DFT results

Q: What does r2SCAN + SOC give for Br1 Ca1 Te1 Tl1 [R3m]?
A: The valence-band spin-orbit splitting ΔSO is 0.76 eV, the magnitude of the valence-band spin splitting is 22 meV, the valence-band spin-splitting constant is 0.40 eV Å and the spin splitting of the conduction band is 570 meV.

Q: What does r2SCAN + SOC give for Ra1 Se5 Sr4 [C2/m]?
A: The valence-band spin-orbit splitting ΔSO is 0.43 eV, the magnitude of the valence-band spin splitting is 0.00 meV, the valence-band spin-splitting constant is 0.00 eV Å, the spin splitting of the conduction band is 0.00 meV and the spin-splitting parameter α of the conduction band is 0.00 eV Å.

Q: What does r2SCAN + SOC give for Cs1 Lu5 Se8 [C2/m]?
A: The valence-band spin-orbit splitting ΔSO is 0.41 eV, the magnitude of the valence-band spin splitting is 0.00 meV, the valence-band spin-splitting constant is 0.00 eV Å, the spin splitting of the conduction band is 0.00 meV and the spin-splitting parameter α of the conduction band is 0.00 eV Å.

Task: estimate the r2SCAN + SOC result for ZnGaAlSe4 [I-4].
Answer: valence-band spin-orbit splitting ΔSO 0.37 eV, magnitude of the valence-band spin splitting 0.00 meV, valence-band spin-splitting constant 0.13 eV Å and spin splitting of the conduction band 0.00 meV

Q: What does r2SCAN + SOC give for Ga2 Ge1 S1 [I4̄2d]?
A: The valence-band spin-orbit splitting ΔSO is 0.15 eV, the magnitude of the valence-band spin splitting is 29 meV, the valence-band spin-splitting constant is 0.28 eV Å and the spin splitting of the conduction band is 0.00 meV.

Task: estimate the r2SCAN + SOC result for Rb2GeCl6 [Fm-3m].
Answer: valence-band spin-orbit splitting ΔSO 0.070 eV, magnitude of the valence-band spin splitting 0.00 meV, valence-band spin-splitting constant 0.00 eV Å, spin splitting of the conduction band 0.00 meV and spin-splitting parameter α of the conduction band 0.00 eV Å

Task: estimate the r2SCAN + SOC result for Ca1 Se2 Sr1 [P4/mmm].
Answer: valence-band spin-orbit splitting ΔSO 0.40 eV, magnitude of the valence-band spin splitting 0.00 meV, valence-band spin-splitting constant 0.00 eV Å, spin splitting of the conduction band 0.00 meV and spin-splitting parameter α of the conduction band 0.00 eV Å

Task: estimate the r2SCAN + SOC result for Cd1 Se1 [Pm3̄n].
Answer: valence-band spin-orbit splitting ΔSO 0.22 eV, magnitude of the valence-band spin splitting 0.00 meV, valence-band spin-splitting constant 0.00 eV Å, spin splitting of the conduction band 0.00 meV and spin-splitting parameter α of the conduction band 0.00 eV Å

Q: What does r2SCAN + SOC give for Be1 Se4 Zn3 [I4̄2m]?
A: The valence-band spin-orbit splitting ΔSO is 0.38 eV, the magnitude of the valence-band spin splitting is 0.00 meV and the spin splitting of the conduction band is 0.00 meV.

Q: What does r2SCAN + SOC give for Pa1 Rb1 S3 [Pm3̄m]?
A: The valence-band spin-orbit splitting ΔSO is 0.045 eV, the magnitude of the valence-band spin splitting is 0.00 meV, the valence-band spin-splitting constant is 0.00 eV Å, the spin splitting of the conduction band is 0.00 meV and the spin-splitting parameter α of the conduction band is 0.00 eV Å.

Task: estimate the r2SCAN + SOC result for Y₂ZnS₄ thiospinel.
Answer: valence-band spin-orbit splitting ΔSO 0.094 eV, magnitude of the valence-band spin splitting 0.00 meV, valence-band spin-splitting constant 0.00 eV Å, spin splitting of the conduction band 0.00 meV and spin-splitting parameter α of the conduction band 0.00 eV Å

Q: What does r2SCAN + SOC give for Be1 Se2 Zn1 [P4̄m2]?
A: The valence-band spin-orbit splitting ΔSO is 0.39 eV, the magnitude of the valence-band spin splitting is 0.00 meV and the spin splitting of the conduction band is 0.00 meV.

Task: estimate the r2SCAN + SOC result for LaCuSe2 [P2/m].
Answer: valence-band spin-orbit splitting ΔSO 0.16 eV, magnitude of the valence-band spin splitting 0.00 meV, valence-band spin-splitting constant 0.00 eV Å, spin splitting of the conduction band 0.00 meV and spin-splitting parameter α of the conduction band 0.00 eV Å

Task: estimate the r2SCAN + SOC result for rock-salt KI.
Answer: valence-band spin-orbit splitting ΔSO 1.01 eV, magnitude of the valence-band spin splitting 0.00 meV, valence-band spin-splitting constant 0.00 eV Å, spin splitting of the conduction band 0.00 meV and spin-splitting parameter α of the conduction band 0.00 eV Å

Task: estimate the r2SCAN + SOC result for As1 At1 Zn2 [I4̄2d].
Answer: valence-band spin-orbit splitting ΔSO 1.31 eV, magnitude of the valence-band spin splitting 0.00 meV and spin splitting of the conduction band 0.00 meV

Task: estimate the r2SCAN + SOC result for Br2 H1 La1 O1 [P2₁/m].
Answer: valence-band spin-orbit splitting ΔSO 0.49 eV, magnitude of the valence-band spin splitting 0.00 meV, valence-band spin-splitting constant 0.00 eV Å, spin splitting of the conduction band 0.00 meV and spin-splitting parameter α of the conduction band 0.00 eV Å

Task: estimate the r2SCAN + SOC result for F6 In1 Y1 [Fm3̄m].
Answer: valence-band spin-orbit splitting ΔSO 0.032 eV, magnitude of the valence-band spin splitting 0.00 meV, valence-band spin-splitting constant 0.00 eV Å, spin splitting of the conduction band 0.00 meV and spin-splitting parameter α of the conduction band 0.00 eV Å

Q: What does r2SCAN + SOC give for Ge2 Mg6 Si1 [Immm]?
A: The valence-band spin-orbit splitting ΔSO is 0.14 eV, the magnitude of the valence-band spin splitting is 0.00 meV, the valence-band spin-splitting constant is 0.00 eV Å, the spin splitting of the conduction band is 0.00 meV and the spin-splitting parameter α of the conduction band is 0.00 eV Å.

Task: estimate the r2SCAN + SOC result for As1 S1 Y1 Zn1 [R3̄m].
Answer: valence-band spin-orbit splitting ΔSO 0.25 eV, magnitude of the valence-band spin splitting 0.00 meV, valence-band spin-splitting constant 0.00 eV Å, spin splitting of the conduction band 0.00 meV and spin-splitting parameter α of the conduction band 0.00 eV Å

Q: What does r2SCAN + SOC give for LiSr4B3N6 [Im-3m]?
A: The valence-band spin-orbit splitting ΔSO is 0.030 eV, the magnitude of the valence-band spin splitting is 0.00 meV, the valence-band spin-splitting constant is 0.00 eV Å, the spin splitting of the conduction band is 0.00 meV and the spin-splitting parameter α of the conduction band is 0.00 eV Å.

Q: What does r2SCAN + SOC give for Sr2ZnZrSe5 [Cmc21]?
A: The valence-band spin-orbit splitting ΔSO is 0.31 eV, the magnitude of the valence-band spin splitting is 4 meV, the valence-band spin-splitting constant is 0.17 eV Å and the spin splitting of the conduction band is 0.00 meV.

Task: estimate the r2SCAN + SOC result for Al1 Co1 Ru1 Ti1 [F4̄3m].
Answer: valence-band spin-orbit splitting ΔSO 0.046 eV, magnitude of the valence-band spin splitting 0.00 meV and spin splitting of the conduction band 0.00 meV

Q: What does r2SCAN + SOC give for Cd2 S4 Sn1 [I4̄]?
A: The valence-band spin-orbit splitting ΔSO is 0.058 eV, the magnitude of the valence-band spin splitting is 0.00 meV and the spin splitting of the conduction band is 0.00 meV.

Task: estimate the r2SCAN + SOC result for Mg1 Se2 Zn1 [Cm].
Answer: valence-band spin-orbit splitting ΔSO 0.37 eV, magnitude of the valence-band spin splitting 0.00 meV and spin splitting of the conduction band 0.00 meV

Q: What does r2SCAN + SOC give for cubic antiperovskite Ca₃BiN?
A: The valence-band spin-orbit splitting ΔSO is 0.87 eV, the magnitude of the valence-band spin splitting is 0.00 meV, the valence-band spin-splitting constant is 0.00 eV Å, the spin splitting of the conduction band is 0.00 meV and the spin-splitting parameter α of the conduction band is 0.00 eV Å.

Task: estimate the r2SCAN + SOC result for HgGaAlTe4 [I-4].
Answer: valence-band spin-orbit splitting ΔSO 0.82 eV, magnitude of the valence-band spin splitting 0.00 meV, spin splitting of the conduction band 0.00 meV and spin-splitting parameter α of the conduction band 0.23 eV Å

Q: What does r2SCAN + SOC give for Al2 Au1 Cu1 Te4 [I4̄]?
A: The valence-band spin-orbit splitting ΔSO is 0.47 eV, the magnitude of the valence-band spin splitting is 0.00 meV, the valence-band spin-splitting constant is 0.17 eV Å, the spin splitting of the conduction band is 0.00 meV and the spin-splitting parameter α of the conduction band is 0.08 eV Å.

Q: What does r2SCAN + SOC give for Ag2 Ge1 Mg1 Se4 [I4̄]?
A: The valence-band spin-orbit splitting ΔSO is 0.21 eV, the magnitude of the valence-band spin splitting is 25 meV, the valence-band spin-splitting constant is 0.31 eV Å and the spin splitting of the conduction band is 0.00 meV.

Q: What does r2SCAN + SOC give for Al2 As1 P1 [P4̄m2]?
A: The valence-band spin-orbit splitting ΔSO is 0.19 eV, the magnitude of the valence-band spin splitting is 0.00 meV and the spin splitting of the conduction band is 0.00 meV.

Q: What does r2SCAN + SOC give for Na1 Nb1 O3 [Pm3̄m]?
A: The valence-band spin-orbit splitting ΔSO is 0.019 eV, the magnitude of the valence-band spin splitting is 0.00 meV, the valence-band spin-splitting constant is 0.00 eV Å, the conduction-band split-off energy is 0.12 eV and the spin splitting of the conduction band is 0.00 meV.

Q: What does r2SCAN + SOC give for Ge1 Mg2 P4 Sn1 [I4̄]?
A: The valence-band spin-orbit splitting ΔSO is 0.072 eV, the magnitude of the valence-band spin splitting is 0.00 meV and the spin splitting of the conduction band is 12 meV.

Q: What does r2SCAN + SOC give for S3 Sc2 [Pnma]?
A: The valence-band spin-orbit splitting ΔSO is 0.083 eV, the magnitude of the valence-band spin splitting is 0.00 meV, the valence-band spin-splitting constant is 0.00 eV Å, the spin splitting of the conduction band is 0.00 meV and the spin-splitting parameter α of the conduction band is 0.00 eV Å.